DFT results

Formula  Symmetry  Case  Theory  Remark  Enthalpy of formation [eV/atom]
trigonal C3GeSn8  No. 156  -  GGA-PBEsol  -  0.55
In4Al3P4Sb3  R3m  -  r²SCAN  -  -0.32
cubic Al4CdCoO8  No. 216  -  r²SCAN  -  -2.69
orthorhombic Fe2Mn2Ni6PdPt5  No. 42  -  GGA-PBEsol  -  -0.19
hexagonal AsBeRb  No. 194  -  PET-OMAD-S (machine-learned potential)  -  -0.35
CrNbCN  C2/m  -  GGA-PBEsol  -  -0.58
triclinic BSSe  No. 2  -  vdW-DF2  -  -0.31
Li2RuO3  C2/m  -  MACE-MPA-0 (machine-learned potential)  doubtful: it relaxed to a cell whose proportions differ from the given one's by over 8%  -1.64
Pd4Co5  I4/mmm  spins ferromagnetic  GGA-PBEsol  -  0.04
tetragonal Ag4Au4Ge  No. 139  -  HSE  -  0.01
tetragonal BiC4Gd4Sb  No. 123  -  GGA-PBEsol  -  0.26
trigonal Hf2Se3Te3Zr  No. 156  -  HSE  doubtful: it includes the strain energy of another functional's geometry  -1.28